DFT results

Formula, Case, Functional, Remark, Result
amorphous SiO2 with 4.1 OH per nm², "bis(N,N'-diisopropylacetamidinato)manganese adsorbed on a full inhibitor layer of (dimethylamino)trimethylsilane (bound by SiMe3(NMe2) + H* → SiC3H9* + C2H7N; 2.8 per nm²), less one molecule per cell,, 1.45 nm² cell, gas at 10 Pa", transition-state theory on ωB97M-V//r2SCAN+rVV10, not checked against measurements; crowded by its periodic images; one patch of a glass that a learned potential made; the slab has a lower form; with estimated vibrations, "lg θ_eq for molecular adsorption at 250 °C, with no reactions considered -6.9"
bare (110) face of tungsten, "(cyclopentadienyl)trimethoxohafnium adsorbed on a full inhibitor layer of butanethiol (bound by BuSH → C4H9S* + ½ H2; 6.1 per nm²), less one molecule per cell,, surface cell area 1.48 nm²", transition-state theory on optB88-vdW//r2SCAN+rVV10, not checked against measurements; the reference layer relaxed to a lower form; with estimated vibrations, "Arrhenius activation energy E_a,des for desorption of the intact molecule, T = 250 °C 0.84 eV; log10(k_des/s⁻¹) for molecular desorption at 150 °C 8.3; log10(k_des/s⁻¹) for molecular desorption at 250 °C 10.2; log10(k_des/s⁻¹) for molecular desorption at 350 °C 11.5"
OH-terminated amorphous HfO2 (6.7 OH nm⁻²), "reaction Hf(NMe2)4 → HfC8H24N4(H)* (in which the surface's O-H bond parts, with what it took from the surface in brackets; Hf(NMe2)4 = tetrakis(dimethylamido)hafnium) at a full inhibitor layer of 1,2-ethanedithiol (bound by ethanedithiol + OH* → C2H5S2* + H2O; 3.3 per nm²), at a gas pressure of 10 Pa, in a 1.19 nm² simulation cell", transition-state theory on HSE06-D3(BJ)//r2SCAN+rVV10, "not checked against measurements; one patch of a glass that a learned potential made; other bonds change too; the product can fall back, so it assumes a further step that takes 1 s; with estimated vibrations", "log10 of the net turnover frequency in s⁻¹ at 150 °C, neglecting competing reactions -6.8; log10 of the net turnover frequency in s⁻¹ at 250 °C, neglecting competing reactions -9.5; log10 of the net turnover frequency in s⁻¹ at 350 °C, neglecting competing reactions -11.3"
bare TiN(100), "H2 adsorbed on a full inhibitor layer of 1-hexyne (bound by BuCCH → C6H9* + ½ H2; 5.6 per nm²), 1.78 nm² cell", r2SCAN+rVV10, this method missed its lab check on layers' densities and losses, "adsorption energy for molecular (undissociated) adsorption, negative if favourable -0.34 eV"
"model native oxide of Mo: a-MoO3, 4.1 OH nm⁻²", "reaction [C5H5N]* + Ru(tmm)(CO)3 → [C5H5N]Ru(tmm)(CO)2* + CO (Ru(tmm)(CO)3 = tricarbonyl(trimethylenemethane)ruthenium) at a full inhibitor layer of pyridine (bound by pyridine → C5H4N* + H*; 2.0 per nm²), at a gas pressure of 10 Pa, in a 1.46 nm² simulation cell", transition-state theory on r2SCAN+rVV10, "not checked against measurements; a structure isn't fully relaxed; from a constrained structure, not a true saddle; one patch of a glass that a learned potential made; with estimated vibrations", "log10 of the net turnover frequency in s⁻¹ at 150 °C, neglecting competing reactions -18.9; log10 of the net turnover frequency in s⁻¹ at 250 °C, neglecting competing reactions -15.4; log10 of the net turnover frequency in s⁻¹ at 350 °C, neglecting competing reactions -13.0"
bare (111) face of copper, "reaction Mo(C6H6)2 → C12H11Mo* + H* (by C-H scission), surface cell area 0.88 nm²", optB88-vdW//r2SCAN+rVV10, not checked against measurements; a structure isn't fully relaxed, reaction energy to the adsorbed products relative to the separated reactants (annealed surface) -0.93 eV
bare (110) face of molybdenum, "reaction C8H17S* → C8H16 + SH* at a full inhibitor layer of 1-octanethiol (bound by OctSH → C8H17S* + ½ H2; 5.9 per nm²), surface cell area 1.54 nm²", transition-state theory on rev-vdW-DF2//r2SCAN+rVV10, r2SCAN+rVV10 missed its lab check on layers' densities and losses; with estimated vibrations, Arrhenius activation energy for product desorption into the gas phase at 250 °C 0.60 eV; common logarithm of k_des in s⁻¹ for the volatile product at 250 °C 12.5
bare (0001) face of ruthenium, "reaction [C2H5S2]* + Ru(tmm)(CO)3 → [C2H5S2]Ru(tmm)(CO)2* + CO (Ru(tmm)(CO)3 = tricarbonyl(trimethylenemethane)ruthenium) at a full inhibitor layer of 1,2-ethanedithiol (bound by ethanedithiol → C2H5S2* + ½ H2; 3.2 per nm²), at a gas pressure of 10 Pa, in a 1.57 nm² simulation cell", transition-state theory on rev-vdW-DF2//r2SCAN+rVV10, "not checked against measurements; from a constrained structure, not a true saddle; the top may be a constrained point on the way into the layer; with estimated vibrations", "lg(k/s⁻¹) for the reaction starting from the adsorbed state, 250 °C -1.2"
clean a-Al2O3 surface, "reaction [C6H6N]* + HfCl4 → Cl* + [C6H6N]HfCl3 at a full inhibitor layer of aniline (bound by aniline → C6H6N* + H*; 2.7 per nm²), less one molecule per cell,, surface cell area 1.11 nm²", optB88-vdW//r2SCAN+rVV10, "not checked against measurements; from a constrained structure, not a true saddle; one patch of a glass that a learned potential made; the products lie above the transition state", transition-state energy referenced to the reactants at infinite separation -0.21 eV
"native oxide of Co metal (wurtzite CoO(0001) model, 5.7 bridging OH groups per nm²)", "reaction [C6H6N]* + MoO2Cl2 → Cl* + [C6H6N]MoO2Cl at a full inhibitor layer of aniline (bound by aniline + OH* → C6H6N* + H2O; 3.6 per nm²), less one molecule per cell,, surface cell area 1.40 nm²", r2SCAN+rVV10, an unconfirmed saddle, transition-state Bader charge of the reacting Co atom 1.22 e; transition-state Bader charge of the reacting N atom -1.25 e; transition-state Bader charge of the reacting Mo atom 2.26 e; transition-state Bader charge of the reacting Cl atom -0.67 e